{"formula": "Co3B on CdS(10-10)", "xc": "r2SCAN with HSE06 band edges", "remark": "this method failed its lab check", "n-type Schottky barrier height [eV]": 0.28, "p-type Schottky barrier height [eV]": 1.88}
{"formula": "interface between amorphous Nd2Zr2O7 and 4H-SiC", "xc": "r2SCAN with hybrid band edges", "remark": "a learned potential made the glass; this method failed a lab check: barrier for electrons; 4f levels left out", "conduction band offset (Nd2Zr2O7 minus 4H-SiC) [eV]": 0.324}
{"formula": "Sc3Si5 contact on Si(110), with interfacial Ge", "xc": "r2SCAN with HSE06 band edges", "remark": "this method failed its lab check", "n-type Schottky barrier height [eV]": 0.72, "p-type Schottky barrier height [eV]": 0.40}
{"formula": "P63/mmc Cr2AlC(10-10) on R-3m SrCN2(11-20)", "xc": "r2SCAN+rVV10 with HSE06 band edges", "remark": "this method failed a lab check: a barrier's change between two metals on one substrate", "n-type Schottky barrier height [eV]": 2.65, "p-type Schottky barrier height [eV]": 1.76}
{"formula": "Ni3Sn4(001) [C2/m] contact on BAs(110) [F-43m]", "xc": "r2SCAN+rVV10 with HSE06 band edges", "remark": "this method failed a lab check: a barrier's change between two metals on one substrate", "n-type Schottky barrier height [eV]": 1.36, "p-type Schottky barrier height [eV]": 0.39}
{"formula": "Ta2C(10-10) [P-3m1] contact on La2O2S(01-11) [P-3m1]", "xc": "r2SCAN+rVV10 with HSE06 band edges", "remark": "this method failed a lab check: a barrier's change between two metals on one substrate", "n-type Schottky barrier height [eV]": 0.67, "p-type Schottky barrier height [eV]": 3.41}
{"formula": "interface between amorphous Sr0.8Nb0.2O1.3 and 4H-SiC", "xc": "r2SCAN with hybrid band edges", "remark": "a learned potential made the glass; this method failed a lab check: barrier for electrons", "conduction band offset (Sr0.8Nb0.2O1.3 minus 4H-SiC) [eV]": -0.341}
{"formula": "Zr3Au contact on AlAs(001)", "xc": "r2SCAN with HSE06 band edges", "remark": "this method failed its lab check", "n-type Schottky barrier height [eV]": 0.60, "p-type Schottky barrier height [eV]": 1.40}
{"formula": "PtIn2 contact on 6H-SiC(000-1)", "xc": "r2SCAN with HSE06 band edges", "remark": "this method failed its lab check", "n-type Schottky barrier height [eV]": 1.12, "p-type Schottky barrier height [eV]": 1.79}
{"formula": "Ir(001)/α-silicon nitride-type Si3N4(10−10) stack", "xc": "r2SCAN+rVV10 with HSE06 band edges", "n-type Schottky barrier height [eV]": 4.19}
{"formula": "Ag(001)/β-gallia-type Al2O3(100) stack", "measured": "Ag on Al2O3: Schottky barrier for electrons = 2.71 eV (film, 77 K, thermally grown AlOx, 2.5 nm, Fowler-Nordheim tunnelling onset)", "xc": "r2SCAN+rVV10 with HSE06 band edges", "n-type Schottky barrier height [eV]": 2.37}
{"formula": "interface between amorphous PScO4 and GaN", "xc": "r2SCAN with hybrid band edges", "remark": "a learned potential made the glass; this method failed a lab check: barrier for electrons", "conduction band offset (PScO4 minus GaN) [eV]": 3.432}
{"formula": "C(0001) [P63/mmc] contact on RuSi(110) [P213]", "xc": "r2SCAN+rVV10 with HSE06 band edges", "remark": "this method failed a lab check: a barrier's change between two metals on one substrate", "n-type Schottky barrier height [eV]": 0.45, "p-type Schottky barrier height [eV]": 0.25}
{"formula": "PdCoO2 contact on N-terminated diamond(111)", "xc": "r2SCAN with HSE06 band edges", "remark": "this method failed its lab check", "n-type Schottky barrier height [eV]": 4.35, "p-type Schottky barrier height [eV]": 0.94}
{"formula": "TiSi(001) [Pnma] contact on SnSb2Te4(0001) [R-3m]", "xc": "r2SCAN+rVV10 with HSE06 band edges", "remark": "this method failed a lab check: a barrier's change between two metals on one substrate", "n-type Schottky barrier height [eV]": -0.26, "p-type Schottky barrier height [eV]": 0.48}
{"formula": "Ti3SiC2 contact on Cd2SeTe(001)", "xc": "r2SCAN with HSE06 band edges", "remark": "this method failed a lab check: a barrier's change between two contacts on one III–V crystal; this method failed a lab check: a barrier's change between two nitrides or other such compounds on Si or Ge", "n-type Schottky barrier height [eV]": -0.32, "p-type Schottky barrier height [eV]": 1.41}